Simulation summary

At the diffusion Monte Carlo on cohesion (with LDA's fixed nodes, against r2SCAN) level, Rb2Ca(TeO3)2 in R-3m shows a diffusion Monte Carlo correction to the cohesive energy of -0.17 eV/atom.
At the diffusion Monte Carlo on cohesion (with LDA's fixed nodes, against r2SCAN+rVV10) level, Sb2Se5 in Fdd2 shows a diffusion Monte Carlo correction to the cohesive energy of -0.19 eV/atom.
According to diffusion Monte Carlo on cohesion (with LDA's fixed nodes, against r2SCAN+rVV10), Mg3Te2Se in Cc, #9 has a diffusion Monte Carlo correction to the cohesive energy of -0.08 eV/atom.
According to diffusion Monte Carlo on cohesion (with LDA's fixed nodes, against r2SCAN+rVV10), TeSe in P3121, #152 has a diffusion Monte Carlo correction to the cohesive energy of -0.19 eV/atom.
According to diffusion Monte Carlo on cohesion (with LDA's fixed nodes, against r2SCAN), Ba3P2O6 in P-1, #2 has a diffusion Monte Carlo correction to the cohesive energy of -0.07 eV/atom.
At the diffusion Monte Carlo on cohesion (with LDA's fixed nodes, against r2SCAN) level, Sr2(CN2)F2 in P-3m1 shows a diffusion Monte Carlo correction to the cohesive energy of -0.03 eV/atom.
At the diffusion Monte Carlo on cohesion (with LDA's fixed nodes, against r2SCAN) level, Sr3SiO5 in I4/mcm, #140 shows a diffusion Monte Carlo correction to the cohesive energy of -0.02 eV/atom.
According to diffusion Monte Carlo on cohesion (with LDA's fixed nodes, against r2SCAN), Li2CaSiS4 in I-42m has a diffusion Monte Carlo correction to the cohesive energy of -0.02 eV/atom.
According to diffusion Monte Carlo on cohesion (with LDA's fixed nodes, against r2SCAN), Sr3OTe2 in C2/c, #15 has a diffusion Monte Carlo correction to the cohesive energy of -0.02 eV/atom.
According to diffusion Monte Carlo on cohesion (with LDA's fixed nodes, against r2SCAN), SiTeS in C2/m, #12 has a diffusion Monte Carlo correction to the cohesive energy of 0.04 eV/atom.
At the diffusion Monte Carlo on cohesion (with LDA's fixed nodes, against r2SCAN+rVV10) level, Ca2Mg2As2O in I4/mmm shows a diffusion Monte Carlo correction to the cohesive energy of -0.33 eV/atom.
At the diffusion Monte Carlo on cohesion (with LDA's fixed nodes, against r2SCAN) level, Ba5OS4 in R-3m shows a diffusion Monte Carlo correction to the cohesive energy of 0.02 eV/atom.
At the diffusion Monte Carlo on cohesion (with LDA's fixed nodes, against r2SCAN) level, CaBeO2 (calcium beryllium oxide) in P3121, #152 shows a diffusion Monte Carlo correction to the cohesive energy of -0.20 eV/atom.
At the diffusion Monte Carlo on cohesion (with LDA's fixed nodes, against r2SCAN) level, Si(CN2)2 in Pn-3m, #224 shows a diffusion Monte Carlo correction to the cohesive energy of -0.04 eV/atom.
At the diffusion Monte Carlo on cohesion (with LDA's fixed nodes, against r2SCAN) level, K2Sr(SO4)2 in R-3m, #166 shows a diffusion Monte Carlo correction to the cohesive energy of -0.07 eV/atom.
At the diffusion Monte Carlo on cohesion (with LDA's fixed nodes, against r2SCAN) level, Na3BeH5 (sodium beryllium hydride) in I4/mcm, #140 shows a diffusion Monte Carlo correction to the cohesive energy of -0.02 eV/atom.
According to diffusion Monte Carlo on cohesion (with LDA's fixed nodes, against r2SCAN), Ca5Si2N6 in C2/m, #12 has a diffusion Monte Carlo correction to the cohesive energy of -0.13 eV/atom.
According to diffusion Monte Carlo on cohesion (with LDA's fixed nodes, against r2SCAN+rVV10), AlSiSe3 in P-31m has a diffusion Monte Carlo correction to the cohesive energy of -0.12 eV/atom.
According to diffusion Monte Carlo on cohesion (with LDA's fixed nodes, against r2SCAN), K2S2O7 in C2/c, #15 has a diffusion Monte Carlo correction to the cohesive energy of -0.09 eV/atom.
At the diffusion Monte Carlo on cohesion (with LDA's fixed nodes, against r2SCAN) level, KBBr3 in P21/c, #14 shows a diffusion Monte Carlo correction to the cohesive energy of 0.05 eV/atom.
At the diffusion Monte Carlo on cohesion (with LDA's fixed nodes, against r2SCAN) level, SbSiTe3 in R-3, #148 shows a diffusion Monte Carlo correction to the cohesive energy of 0.03 eV/atom.
At the diffusion Monte Carlo on cohesion (with LDA's fixed nodes, against r2SCAN) level, Ba3(BO3)P in P63/mmc, #194 shows a diffusion Monte Carlo correction to the cohesive energy of -0.13 eV/atom.
According to diffusion Monte Carlo on cohesion (with LDA's fixed nodes, against r2SCAN), CsCOF3 in P21/c, #14 has a diffusion Monte Carlo correction to the cohesive energy of -0.07 eV/atom.
According to diffusion Monte Carlo on cohesion (with LDA's fixed nodes, against r2SCAN), Mg2BN2Cl in C2/c has a diffusion Monte Carlo correction to the cohesive energy of -0.03 eV/atom.